r2SCAN on HSE06 geometries gives Os on Al's site in wurtzite AlN [P63mc] (charge +3, spin 1, about C3v symmetry, nucleus: N with 4 Al at 1.87 to 1.98 Å, 2.91 Å from the atom with the most spin) (remark: in a test radical the isotropic part was over 25% off the all-electron value) an isotropic ¹⁴N hyperfine coupling a of -1.06 MHz and an axial ¹⁴N hyperfine coupling b (A∥ = a + 2b) of 0.01 MHz.

DFT-HSE06 gives the vacancy-carbon pair (Va_{N}–C_{N}) in hexagonal boron nitride (at the measured lattice, charge +1, spin 1/2, about Cs symmetry, nucleus: N with 3 B at 1.41 to 1.47 Å, 2.48 Å from the atom with the most spin) an isotropic ¹⁴N hyperfine coupling a of 1.63 MHz, an axial ¹⁴N hyperfine coupling b (A∥ = a + 2b) of 2.37 MHz, a quadrupole coupling eQVzz/h of ¹⁴N of -0.73 MHz, a field-gradient asymmetry η of 0.60, a net spin on the atom (in its Voronoi cell) of 0.043 electrons and a net s spin on the atom (in its PAW sphere) of 0.001 electrons.

DD-PBE0 on HSE06 geometries predicts that vanadium at the silicon position in β-silicon nitride (charge 0, spin 1/2, about Cs symmetry, nucleus: N with 2 Si at 1.71 to 1.72 Å and 1 V at 1.84 Å, 1.84 Å from the atom with the most spin, mean of 3 alike) has an isotropic ¹⁴N hyperfine coupling a of -6.44 MHz, an axial ¹⁴N hyperfine coupling b (A∥ = a + 2b) of -1.32 MHz, a quadrupole coupling eQVzz/h of ¹⁴N of 0.85 MHz and a net spin on the atom (in its Voronoi cell) of -0.012 electrons.